Within evGW0@r²SCAN, orthorhombic Sn3ZnMg2O6 (Fmm2, no. 42) is found to have a computed band gap of 3.13 eV.

tetragonal PbZn2GeP4 (I-4, no. 82) was studied in PBE0, where its computed band gap equals 1.89 eV.

Within mBEEF, Au2HgSiS3Te (Cm) is found to have a computed band gap of 0.50 eV.

Within LDA, Li2KInCl6 (R-3) is found to have a computed band gap of 3.71 eV.

Within HSE06, orthorhombic ZnBeSeTe (Pmm2, no. 25) (+0.5% uniaxial strain along [001]) is found to have a computed band gap of 2.33 eV.

Within PBEsol+DMFT, cubic RuWTa2 (F-43m, no. 216) is found to have a computed band gap of 0.00 eV.

ZrSc2Pt3Pd3In3 (Imm2) (-1% biaxial strain in the (100) plane) was studied in HSE06, where its computed band gap equals 0.00 eV.

Within HSE06, triclinic Ag2BaGeSSe3 (P1, no. 1) (+2% uniaxial strain along [100]) is found to have a computed band gap of 1.24 eV.

Within TASK, tetragonal KRb3O2 (P-4m2, no. 115) is found to have a computed band gap of 3.99 eV.

La2NSeF (C2/m) was studied in HSE06, where its computed band gap equals 3.02 eV.

rhombohedral AlCo2La (R-3m, no. 166) was studied in PBEsol (remark: doubtful: it relaxed to a cell whose proportions differ from the given one's by over 8%), where its computed band gap equals 0.00 eV.

Within HSE06, Ag2LaYSe4 (P2/m) (on the lattice of Na2LaYSe4) is found to have a computed band gap of 2.52 eV.

trigonal ZnPbBe2Te4 (P3m1, no. 156) (on the lattice of Be2HgZnTe4) was studied in HISS+SOC, where its computed band gap equals 0.77 eV.

Within HSE06+D3, rhombohedral HfSeH2 (R-3m, no. 166) (-2% biaxial strain in the (0001) plane) is found to have a computed band gap of 1.08 eV.

monoclinic LaNaSeS (C2/m, no. 12) was studied in r2SCAN, where its computed band gap equals 2.63 eV.

Ag2PbCl4 (C2/m) (on the lattice of Ag2PbBr4) was studied in LAK, where its computed band gap equals 3.11 eV.

Hf2InS (R3m) was studied in HSE06, where its computed band gap equals 0.00 eV.

orthorhombic W3MoV6 (Amm2, no. 38) (on the lattice of Nb6MoW3) was studied in rev-vdW-DF2, where its computed band gap equals 0.00 eV.

monoclinic Zn3SSeTe (Cm, no. 8) was studied in r²SCAN-L, where its computed band gap equals 1.43 eV.

Within r²SCAN+SOC, orthorhombic SnIn2Sr3Ge (Imm2, no. 44) (on the lattice of Sr3Al2SnGe) is found to have a computed band gap of 0.00 eV.

Within DD-r²SCANH, SiO2 (C2221) (+1.2% shear strain between [100] and [010]) is found to have a computed band gap of 10.57 eV. When unstrained SiO2 (quartz, P3121) is measured, the band gap is 9.0 eV (approximate).

Within PBEsol, Al5P4Sb (I-4) is found to have a computed band gap of 1.28 eV.

tetragonal Rh4Mg3CaN4 (I4/mmm, no. 139) was studied in HSEsol, where its computed band gap equals 0.00 eV.

Within PBEsol, tetragonal AlTi (P4/mmm, no. 123) (on the lattice of MnAl) is found to have a computed band gap of 0.00 eV. Experiment gives unstrained AlTi (phase not stated) a band gap of 0 eV (metallic, no gap).